Computed values

Q: What does PBE0-D3(BJ)//ωB97X-D3(BJ) give for the In(CH<sub>3</sub>)<sub>3</sub>···H<sub>2</sub>O<sub>2</sub> precursor complex on the gas-phase protolysis pathway to In(CH<sub>3</sub>)<sub>2</sub>(OOH) + CH<sub>4</sub> (singlet) (remark: not checked against measurements)?
A: The relative enthalpy at 298 K (vs. separated reactants) is -34.9 kJ/mol.

Q: What does PW6B95-D3(BJ)//ωB97X-D3(BJ) give for the exit-channel complex of the gas-phase Mo(CH<sub>3</sub>)F<sub>5</sub> + Al(CH<sub>3</sub>)<sub>3</sub> → Mo(CH<sub>3</sub>)<sub>2</sub>F<sub>4</sub> + Al(CH<sub>3</sub>)<sub>2</sub>F ligand exchange (singlet) (remark: not checked against measurements)?
A: The relative enthalpy at 298 K (vs. separated reactants) is -235.1 kJ/mol.

Task: estimate the PW6B95-D3(BJ)//ωB97X-D3(BJ) result for the reactant complex of the gas-phase abstraction Sc(Me-amd)3 + OH → Sc(CH3NC(CH3)NCH2)(Me-amd)2 + H2O (doublet; Me-amd: N,N'-dimethylacetamidinate) (remark: not checked against measurements).
Answer: relative enthalpy at 298 K (vs. separated reactants) -146.0 kJ/mol

Q: What does PBE0-D3(BJ)//ωB97X-D3(BJ) give for the product complex formed when Al(N(CH<sub>3</sub>)<sub>2</sub>)3 is protonolyzed by CH<sub>3</sub>SH in the gas phase to Al(N(CH<sub>3</sub>)<sub>2</sub>)2(CH<sub>3</sub>S) and HN(CH<sub>3</sub>)<sub>2</sub> (singlet) (remark: not checked against measurements)?
A: The relative enthalpy at 298 K (vs. separated reactants) is -139.7 kJ/mol.